Calculated properties

PBEsol predicts that TiIn (P2_1/m, #11) (remark: doubtful: it relaxed to a cell whose proportions differ from the given one's by over 8%) has a DOS within ~0.2 eV of EF of 1.093 states/eV per atom, an average Fermi velocity of 2.313 10⁵ m/s, an isotropically averaged Drude plasma energy of 3.419 eV and an orientationally averaged ρλ figure of merit of 13.01 10⁻¹⁶ Ω m². optB88-vdW gives Fe3Ni4Ga (P4/mmm, #123) (remark: doubtful: it includes the strain energy of another functional's geometry) a heat of formation of -0.10 eV atom⁻¹.